{"formula": "Mn2CoAu(110) surface", "sg": "P4/mmm", "case": "6.3 Å film", "xc": "GGA-PBE", "remark": "not the ground state", "magnetization M [μB/atom]": 2.30}